Computed values

[r²SCAN + harmonic transition-state theory] unsaturated bond on Ge coordinated by three O atoms close to where nitrided GeO2 meets the Ge(001) surface, 5.1 Å into the amorphous GeO2 from interface 1, total charge 0, reaction: Ge• + HF → Ge-F + H (remark: one path at one site in one model; the released atom ends up bonded, not free; only H's modes are counted; no tunnelling; not checked against measurements): factor by which the forward reaction is faster with hydrogen than with deuterium at 125 °C = 4.9, factor by which the forward reaction is faster with hydrogen than with deuterium at 400 °C = 2.6, ratio of reverse rate constants for H and D, k_r(H)/k_r(D), at 125 °C = 2.2, ratio of reverse rate constants for H and D, k_r(H)/k_r(D), at 400 °C = 1.7
[r²SCAN+rVV10 + harmonic transition-state theory] O vacancy near the a-Al2O3/SnO(001) interface, 7.6 Å into the SnO from interface 1, total charge +1, reaction: H in the O vacancy → the vacancy + H on a nearby anion (remark: one path at one site in one model; only H's modes are counted; no tunnelling; not checked against measurements): factor by which the forward reaction is faster with hydrogen than with deuterium at 125 °C = 1.4, factor by which the forward reaction is faster with hydrogen than with deuterium at 400 °C = 1.4, ratio of reverse rate constants for H and D, k_r(H)/k_r(D), at 125 °C = 5.1, ratio of reverse rate constants for H and D, k_r(H)/k_r(D), at 400 °C = 2.7
[r²SCAN + harmonic transition-state theory] regular Si-O bond near the interface of SiO2 on Si0.75Ge0.25(001) strained to Si, 0.6 Å into the Si0.75Ge0.25 from interface 1, total charge 0, reaction: Si-O + NH3 → Si-NH2 + H-O (remark: one path at one site in one model; the bonds that change differ from those named; only H's modes are counted; no tunnelling; not checked against measurements): factor by which the forward reaction is faster with hydrogen than with deuterium at 125 °C = 4.1, factor by which the forward reaction is faster with hydrogen than with deuterium at 400 °C = 2.4, ratio of reverse rate constants for H and D, k_r(H)/k_r(D), at 125 °C = 3.4, ratio of reverse rate constants for H and D, k_r(H)/k_r(D), at 400 °C = 2.3
[r²SCAN + harmonic transition-state theory] V_N near the SiO2/Al0.25Ga0.75N interface on the polar faces of Al0.25Ga0.75N, 5.9 Å into the Al0.25Ga0.75N from interface 2, the N face, (000-1), of Al0.25Ga0.75N against SiO2, total charge +2, reaction: H in the N vacancy → the vacancy + H on a nearby anion (remark: one path at one site in one model; only H's modes are counted; no tunnelling; not checked against measurements): factor by which the forward reaction is faster with hydrogen than with deuterium at 125 °C = 1.2, factor by which the forward reaction is faster with hydrogen than with deuterium at 400 °C = 1.3
[r²SCAN + harmonic transition-state theory] three-N-backed Al dangling-bond trap near Si3N4 on polar-face Al0.25Ga0.75N, 0.7 Å into the Al0.25Ga0.75N from interface 1, the metal face, (0001), of Al0.25Ga0.75N against Si3N4, total charge 0, reaction: Al-H → bare Al + H on a nearby anion (remark: one path at one site in one model; only H's modes are counted; no tunnelling; not checked against measurements): factor by which the forward reaction is faster with hydrogen than with deuterium at 125 °C = 1.9, factor by which the forward reaction is faster with hydrogen than with deuterium at 400 °C = 1.6
[r²SCAN + harmonic transition-state theory] a regular Si-Si bond near the interface of SiO2 on Si(001) (model 2), 1.9 Å into the Si from interface 1, total charge 0, reaction: Si-Si + HCl → Si-Cl + H-Si (remark: one path at one site in one model; only H's modes are counted; no tunnelling; not checked against measurements): factor by which the forward reaction is faster with hydrogen than with deuterium at 125 °C = 2.3, factor by which the forward reaction is faster with hydrogen than with deuterium at 400 °C = 1.8, ratio of reverse rate constants for H and D, k_r(H)/k_r(D), at 125 °C = 2.2, ratio of reverse rate constants for H and D, k_r(H)/k_r(D), at 400 °C = 1.7
[r²SCAN + harmonic transition-state theory] regular Si-O bond near the interface of SiO2 on relaxed Si0.25Ge0.75(001), 2.1 Å into the amorphous SiO2 from interface 1, total charge 0, reaction: among the atoms of Si-O + H2, a step that breaks Si-O and H-H and forms Si-H and O-H (remark: one path at one site in one model; a more direct path may be much lower; only H's modes are counted; no tunnelling; not checked against measurements): factor by which the forward reaction is faster with hydrogen than with deuterium at 125 °C = 1.2, factor by which the forward reaction is faster with hydrogen than with deuterium at 400 °C = 1.6, ratio of reverse rate constants for H and D, k_r(H)/k_r(D), at 125 °C = 2.9, ratio of reverse rate constants for H and D, k_r(H)/k_r(D), at 400 °C = 2.1
[r²SCAN + harmonic transition-state theory] C_3≡C• centre near the SiO2/diamond(111) interface, 0.7 Å into the diamond from interface 2, total charge 0, reaction: C• + H2 → C-H + H (remark: one path at one site in one model; only H's modes are counted; no tunnelling; not checked against measurements): factor by which the forward reaction is faster with hydrogen than with deuterium at 125 °C = 2.9, factor by which the forward reaction is faster with hydrogen than with deuterium at 400 °C = 2.3, ratio of reverse rate constants for H and D, k_r(H)/k_r(D), at 125 °C = 2.4, ratio of reverse rate constants for H and D, k_r(H)/k_r(D), at 400 °C = 1.9